{"formula": "cubic calcium indate", "sg": "Fd-3m, cubic", "xc": "BEEF-vdW", "remark": "doubtful", "hole effective mass (harmonic mean over directions) [m_0]": 1.984}
{"formula": "triclinic Mg2HfTiN4", "sg": "P1, triclinic", "xc": "r2SCAN-L", "remark": "doubtful: the cells may differ in a second way, such as a distortion that only some of them made, so their differences needn't come from the stated change", "hole effective mass (harmonic mean over directions) [m_0]": 1.640}
{"formula": "rhombohedral RbKSrCr2O8", "sg": "R3m, rhombohedral", "case": "+1.5% biaxial strain parallel to (0001)", "xc": "HLE16", "remark": "doubtful", "hole effective mass (harmonic mean over directions) [m_0]": 4.578}
{"formula": "trigonal Pb2NiF6", "sg": "P-3m1, trigonal", "case": "fixed Ba2NiF6 cell", "xc": "HSE06", "remark": "doubtful", "hole effective mass (harmonic mean over directions) [m_0]": 4.569}
{"formula": "monoclinic C4Cl6", "sg": "C2/m, monoclinic", "case": "at p = 6 GPa", "xc": "LDA", "hole effective mass (harmonic mean over directions) [m_0]": 1.110}
{"formula": "rhombohedral SrGeF", "sg": "R-3m, rhombohedral", "case": "strained +4.5% in shear between [1-100] and [11-20]", "xc": "r2SCAN", "hole effective mass (harmonic mean over directions) [m_0]": 0.771, "energy relative to the unstrained structure [meV/atom]": 4.943, "shear stress [GPa]": 1.686}
{"formula": "hexagonal MgZrTe2", "sg": "P63/mmc, hexagonal", "case": "at p = 2 GPa", "xc": "TM", "remark": "doubtful: the gap is so narrow that the bands may be inverted", "hole effective mass (harmonic mean over directions) [m_0]": 0.623}
{"formula": "Rb2PbTe2", "sg": "Ibam", "case": "-0.75% biaxial strain in the (001) plane", "xc": "r2SCAN", "hole effective mass (harmonic mean over directions) [m_0]": 1.621, "energy relative to the unstrained structure [meV/atom]": 0.493, "mean in-plane stress (negative in compression) [GPa]": -0.219}
{"formula": "hexagonal MgCdZnSe3", "sg": "P63mc, hexagonal", "case": "at p = 3 GPa", "xc": "GLLB-SC", "hole effective mass (harmonic mean over directions) [m_0]": 0.533}
{"formula": "cubic rubidium tantalate", "sg": "Pm-3m, cubic", "xc": "PBEsol", "remark": "doubtful", "hole effective mass (harmonic mean over directions) [m_0]": 1.408}
{"formula": "SnHg3S4", "sg": "P-43m", "case": "+1% biaxial strain in the (001) plane", "xc": "r2SCAN", "remark": "doubtful", "hole effective mass (harmonic mean over directions) [m_0]": 0.992}
{"formula": "CaZnAsI", "sg": "R-3m", "xc": "LDA", "hole effective mass (harmonic mean over directions) [m_0]": 0.282}
{"formula": "orthorhombic La4PtO8", "sg": "Cmmm, orthorhombic", "case": "fixed La4NiO8 cell", "xc": "PBEsol", "hole effective mass (harmonic mean over directions) [m_0]": 3.993}
{"formula": "trigonal Hf2SnS2Se4", "sg": "P3m1, trigonal", "case": "at p = 3 GPa", "xc": "GLLB-SC", "hole effective mass (harmonic mean over directions) [m_0]": 0.310}
{"formula": "tetragonal MgZn4S4Te", "sg": "I-4m2, tetragonal", "xc": "MS2", "hole effective mass (harmonic mean over directions) [m_0]": 0.486}
{"formula": "rhombohedral caesium hexafluorobromate", "sg": "R-3m, rhombohedral", "xc": "optB88-vdW", "remark": "doubtful", "hole effective mass (harmonic mean over directions) [m_0]": 4.716}
{"formula": "MnGeF4", "sg": "C2/c", "xc": "PBEsol", "hole effective mass (harmonic mean over directions) [m_0]": 2.743, "largest atomic spin magnetic moment [μ_B]": 4.312}
{"formula": "trigonal Ca2AsI", "sg": "P3m1, trigonal", "xc": "PBEsol+D3(BJ)+SOC", "remark": "doubtful", "hole effective mass (harmonic mean over directions) [m_0]": 0.962}
{"formula": "C18H16N2O4", "sg": "P-1", "case": "-2% biaxial strain in the (100) plane", "xc": "r2SCAN", "remark": "doubtful", "hole effective mass (harmonic mean over directions) [m_0]": 4.878}
{"formula": "1T-PtS2", "sg": "P-3m1", "case": "+2% biaxial strain in the (10-10) plane", "xc": "LMBJ", "hole effective mass (harmonic mean over directions) [m_0]": 0.654}
{"formula": "triclinic C6H8O4", "sg": "P1, triclinic", "xc": "HSE06+D3", "remark": "doubtful", "hole effective mass (harmonic mean over directions) [m_0]": 4.884}
{"formula": "Mn4Si7", "sg": "P-4c2", "case": "-1.6% uniaxial strain along [001]", "xc": "LAK", "remark": "doubtful", "hole effective mass (harmonic mean over directions) [m_0]": 2.433}
{"formula": "monoclinic C6H14N4O6", "sg": "P21/c, monoclinic", "xc": "HSE06+D3", "remark": "doubtful", "hole effective mass (harmonic mean over directions) [m_0]": 5.911}
{"formula": "K6H2ClF3", "sg": "Cm", "xc": "PBEsol", "remark": "doubtful", "hole effective mass (harmonic mean over directions) [m_0]": 5.613}
{"formula": "monoclinic Cd6S2Se3Te", "sg": "Pm, monoclinic", "case": "-1.6% strain applied along the [001] axis", "xc": "r2SCAN", "hole effective mass (harmonic mean over directions) [m_0]": 0.306, "energy relative to the unstrained structure [meV/atom]": 1.507, "uniaxial stress (+ tensile, − compressive) [GPa]": -0.927}
{"formula": "trigonal Hf3SnS7Se", "sg": "P3m1, trigonal", "xc": "r2SCAN+D3(BJ)", "hole effective mass (harmonic mean over directions) [m_0]": 0.333, "median optical transition energy [eV]": 5.235}
{"formula": "monoclinic Na2AuGaF6", "sg": "C2/m, monoclinic", "case": "-0.5% biaxial strain parallel to (100)", "xc": "r2SCAN", "remark": "doubtful", "hole effective mass (harmonic mean over directions) [m_0]": 4.906}
{"formula": "CsHgN3O6", "sg": "R3", "case": "-4.5% biaxial strain in the (0001) plane, other dimensions held", "xc": "TASK", "remark": "doubtful", "hole effective mass (harmonic mean over directions) [m_0]": 1.264}
{"formula": "monoclinic In4AlSb5", "sg": "Cm, monoclinic", "xc": "r2SCAN", "hole effective mass (harmonic mean over directions) [m_0]": 0.067}
{"formula": "tetragonal AlTaN2O", "sg": "P4mm, tetragonal", "case": "at p = 10 GPa", "xc": "WC", "remark": "doubtful", "hole effective mass (harmonic mean over directions) [m_0]": 1.123}
{"formula": "tetragonal Mg2AgAlTe4", "sg": "I-42m, tetragonal", "xc": "LDA", "hole effective mass (harmonic mean over directions) [m_0]": 0.369}
{"formula": "orthorhombic In2AlP3", "sg": "Imm2, orthorhombic", "case": "fixed In2AlAs3 cell", "xc": "AM05", "hole effective mass (harmonic mean over directions) [m_0]": 0.154}